Relaxed structures from a DFT study of the aqueous cleavage of the Ti-O bond of Ti(OH)3-OTi(OH)3 (a cluster model of TiO2) by water; 4 further explicit waters, hydrolysis

They can include metastable forms and fragments. Learned potentials proposed many of the starting structures.

The reactants' complex (16 H, 12 O and 2 Ti atoms, singlet), relaxed in B3LYP-D4 in a continuum of water:
30
pbc="F F F"
O 1.889 1.858 -2.135
Ti 1.722 0.144 -1.456
O 2.13 0.137 0.334
O 2.847 -1.04 -2.263
O 0.005 -0.274 -1.637
Ti -1.531 -0.75 -0.68
O -1.025 -2.434 -0.214
O -2.126 1.359 -1.31
O -3.103 -1.207 -1.529
O 0.311 1.753 1.565
O 1.281 -2.312 1.316
O -0.196 3.151 -0.777
O -1.647 -0.047 1.033
O -0.741 -1.63 3.069
H 2.749 2.274 -2.308
H 1.58 0.74 0.901
H 2.596 -1.734 -2.893
H -0.183 -2.566 0.285
H -1.428 2.052 -1.132
H -3.631 -0.566 -2.029
H 0.292 2.026 2.495
H -0.462 1.142 1.437
H 2.009 -2.935 1.452
H 1.689 -1.472 0.992
H 0.561 2.847 -1.326
H 0.026 2.823 0.123
H -1.427 -0.655 1.786
H -2.94 1.691 -0.901
H 0.031 -1.958 2.551
H -1.276 -2.418 3.248

The products' complex (16 H, 12 O and 2 Ti atoms, singlet), relaxed in B3LYP-D4 in a continuum of water:
30
pbc="F F F"
O 1.555 0.59 -1.403
Ti 0.518 -0.612 -2.303
O -1.001 0.235 -2.826
O 1.419 -1.201 -3.783
O 0.05 -1.985 -1.201
Ti -2.453 -0.117 0.696
O -1.146 -0.294 1.949
O -2.041 1.231 -0.46
O -2.545 -1.66 -0.262
O 2.723 -0.063 0.996
O 0.881 1.647 2.271
O 0.255 2.615 -0.154
O -4.054 0.171 1.535
O 0.885 -1.998 1.373
H 1.127 1.403 -1.02
H -1.531 0.598 -2.072
H 1.497 -2.133 -4.042
H -0.434 -0.976 1.821
H 0.398 -2.086 -0.275
H -1.702 -1.89 -0.725
H 2.456 0.144 0.067
H 0.517 2.415 0.787
H 0.116 1.03 2.272
H 1.628 1.091 1.961
H 3.69 -0.128 0.997
H 0.375 3.567 -0.287
H -4.74 0.772 1.203
H -1.257 1.83 -0.336
H 1.137 -2.788 1.876
H 1.68 -1.408 1.343

The products' complex (16 H, 12 O and 2 Ti atoms, singlet), relaxed in B3LYP-D4 in a continuum of water:
30
pbc="F F F"
O 1.455 0.915 0.017
Ti 1.15 -0.665 -1.507
O -0.511 0.717 -1.825
O 0.822 -1.284 -3.259
O 0.331 -1.745 -0.499
Ti -1.696 0.85 1.943
O 0.042 0.328 2.238
O -1.975 1.536 0.203
O -1.824 -1.085 0.868
O -1.668 2.474 2.796
O 2.942 -1.2 -1.237
O 2.241 1.217 -2.726
O -3.135 0.175 2.868
O 1.074 -2.165 2.072
H 0.959 0.746 0.864
H -1.065 1.015 -1.042
H 0.222 -2.036 -3.373
H 0.35 -0.616 2.305
H 0.861 -2.141 1.104
H -1.037 -1.337 0.298
H -2.612 -1.196 0.314
H 1.573 1.898 -2.901
H -1.134 0.399 -2.496
H 3.627 -0.743 -1.748
H -0.976 3.147 2.698
H 2.543 0.938 -3.605
H -3.398 -0.756 2.798
H -2.084 2.497 0.134
H 0.537 -2.887 2.431
H 2.387 1.002 0.267

The products' complex (16 H, 12 O and 2 Ti atoms, singlet), relaxed in B3LYP-D4 in a continuum of water:
30
pbc="F F F"
O 2.172 1.973 -1.853
Ti 1.046 0.721 -1.008
O -0.63 1.001 -1.928
O 1.861 -0.538 -3
O 0.65 1.45 0.444
Ti -2.186 -0.193 1.419
O -3.631 -0.23 2.216
O -2.648 0.961 -0.329
O 1.818 -1.409 2.106
O -2.106 -1.633 0.131
O -1.344 1.682 2.014
O 2.747 -0.289 -0.107
O -0.831 -0.98 2.502
O 0.297 -1.341 -0.815
H 2.384 2.784 -1.366
H -0.751 0.568 -2.787
H 1.247 -1.236 -3.276
H 0.848 -1.221 2.243
H 1.99 0.015 -3.787
H 0.83 -1.97 -0.307
H 2.251 -1.133 2.927
H 2.471 -0.725 0.754
H -1.862 2.479 1.82
H -0.503 1.735 1.442
H -2.813 -1.709 -0.526
H 3.185 -0.97 -0.642
H -1.028 -1.179 3.429
H -2.923 1.881 -0.194
H -0.658 -1.48 -0.514
H -1.883 0.985 -1.008

The reactants' complex (16 H, 12 O and 2 Ti atoms, singlet), relaxed in B3LYP-D4 in a continuum of water:
30
pbc="F F F"
O -1.256 1.987 -2.234
Ti 1.367 0.631 0.15
O 2.05 1.573 1.634
O 1.378 -0.745 -1.219
O -0.352 0.494 0.591
Ti -1.801 -0.697 0.86
O -0.65 -1.972 1.681
O 3.608 0.537 -0.343
O 1.156 2.077 -1.063
O -2.814 0.725 -0.482
O -3.259 -1.818 0.545
O 1.835 -1.177 1.393
O -2.525 0.117 2.358
O -1.121 -1.492 -1.134
H -1.546 2.896 -2.401
H 2.894 1.356 2.057
H 1.99 -1.488 -1.118
H -0.933 -2.896 1.742
H 4.134 1.321 -0.117
H 1.919 2.362 -1.588
H -3.549 0.346 -0.989
H -2.235 1.208 -1.142
H -3.517 -2.231 -0.291
H -2.009 0.776 2.846
H 2.161 -0.94 2.275
H 0.938 -1.604 1.548
H -1.207 -2.454 -1.213
H 3.829 0.324 -1.263
H -0.14 -1.286 -1.243
H -0.344 2.069 -1.838

The reactants' complex (16 H, 12 O and 2 Ti atoms, singlet), relaxed in B3LYP-D4 in a continuum of water:
30
pbc="F F F"
O -2.624 0.419 -0.564
Ti 1.462 0.603 -0.483
O 2.776 0.263 0.749
O 1.187 -0.722 -1.811
O -0.005 0.213 0.402
Ti -1.529 -0.836 0.913
O -0.45 -1.892 2.029
O 3.339 1.126 -1.764
O 1.056 2.404 -0.88
O -1.593 2.853 -0.895
O -2.983 -2.017 0.819
O 1.928 -1.046 2.988
O -2.231 0.306 2.187
O -0.998 -1.883 -0.967
H -2.693 -0.005 -1.433
H 2.506 -0.181 1.595
H 1.877 -0.976 -2.44
H -0.854 -2.655 2.471
H 3.183 1.27 -2.711
H 1.706 2.976 -1.314
H -1.849 3.276 -1.728
H -0.604 2.761 -0.938
H -3.105 -2.673 0.118
H -3.005 0.856 1.99
H 1.037 -1.365 2.685
H 1.741 -0.438 3.718
H -0.954 -2.85 -0.915
H 4.043 0.459 -1.72
H -0.136 -1.57 -1.37
H -2.232 1.325 -0.728
